First-principles data

[r2SCAN meta-GGA] amorphous 3:1:2 indium-gallium-zinc oxide, O atom (bonded to 3 In and 1 Zn; 2.62 Å from the defect) at an O vacancy (charge +2; the missing O was bonded to 2 In and 2 Zn; nearest metals Zn at 2.1 Å, In at 2.4 Å, In at 2.5 Å, Zn at 2.5 Å and In at 3.2 Å) (remark: such values missed their lab check; a learned potential made the glass): ¹⁷O quadrupolar coupling constant C_Q = -3.71 MHz, η (EFG) = 0.46
[LAK on r2SCAN geometries] a-InGaZnO₄ (cooling rate 3 K/ps), O atom (bonded to 2 In, 1 Ga and 1 Zn at 1.88 to 2.51 Å), defect-free quenched configuration #5 (remark: such values missed their lab check; a learned potential made the glass): ¹⁷O quadrupolar coupling constant C_Q = -2.02 MHz
[LAK on r2SCAN geometries] amorphous 5:1:6 indium-gallium-zinc oxide, O atom (bonded to 1 In and 3 Zn; 3.94 Å from the defect) at interstitial H (charge +1; as a hydroxyl; nearest metals Zn at 2.5 Å, In at 2.6 Å, In at 2.7 Å, In at 3.1 Å and Ga at 3.2 Å) (remark: such values missed their lab check; a learned potential made the glass): ¹⁷O quadrupolar coupling constant C_Q = 2.02 MHz
[HSE06 on r2SCAN geometries] amorphous 2:1:2 indium-gallium-zinc oxide, O atom (bonded to 3 In and 1 Ga; 3.33 Å from the defect) at an O vacancy (charge +2; the missing O was bonded to 2 In and 1 Zn; nearest metals In at 2.1 Å, In at 2.4 Å, Zn at 2.7 Å, Ga at 3.1 Å and Zn at 3.4 Å) (remark: such values missed their lab check; a learned potential made the glass): ¹⁷O quadrupolar coupling constant C_Q = -1.42 MHz